Calculated properties

When the (P_Si–B_Si) defect complex in alpha-quartz SiO2 in P3221 (charge +1, spin 1/2, about C1 symmetry, nucleus: Si with 4 O at 1.59 to 1.67 Å, 1.67 Å from the atom with the most spin) is calculated with r2SCAN on HSE06 geometries, the net spin on the atom (in its Voronoi cell) is -0.006 electrons.
When an O atom (bonded to 3 Ga; 2.68 Å from the defect) at an O vacancy holding one H (charge -1; as H on metal; the missing O was bonded to 1 In, 2 Ga and 1 Zn; nearest metals Zn at 1.8 Å, Ga at 2.2 Å, Ga at 2.4 Å, In at 2.5 Å and Ga at 2.9 Å) in InGaZnO4 in the amorphous phase is calculated with HSE06 on r2SCAN geometries (remark: such values missed their lab check; a learned potential made the glass; it may ionize in a larger cell; metals trap two of the electrons, and in HSE06 such forms are almost never as stable as charge +1; includes a lasting rearrangement of the glass), the quadrupole coupling C_Q of ¹⁷O is 5.86 MHz.
We ran CCSD(T)//ωB97X-D3(BJ) on the gas-phase dissociative electron attachment e⁻ + SiF2Br → SiF2⁻ + Br (remark: not checked against measurements) and found that its thermochemical threshold energy at 0 K is 1.60 eV.
When La in place of Ga at the 180° domain wall on (10-10) in wurtzite GaN (the zigzag inversion boundary IDB*, charge 0, one defect per 99 Å² of wall) is calculated with r2SCAN+rVV10 (remark: not checked against measurements), the binding energy to the wall (positive if they attract) is 0.147 eV and the size of its energy difference between the two domains is 0.000 eV.